- hydrogen interstitial (H_i) in amorphous In-Ge oxide with In:Ge = 5:1: HSE06 (remark: a learned potential made the glass; not checked against measurements; the RPA puts such levels lower in energy) σ[ε(+1/-1)] over sites (q = -1: hydride only) 0.19 eV